{"formula": "C6H4ClNO", "sg": "P2_1", "case": "under biaxial strain of -2% in the (100) plane", "xc": "r2SCAN+D3(BJ)", "lattice constant a [Å]": 7.355, "lattice constant b [Å]": 3.662, "lattice constant c [Å]": 11.18, "density [g/cm³]": 1.613, "mean distance to the nearest neighbour [Å]": 1.200, "shortest distance from N to its first shell of neighbours [Å]": 1.220}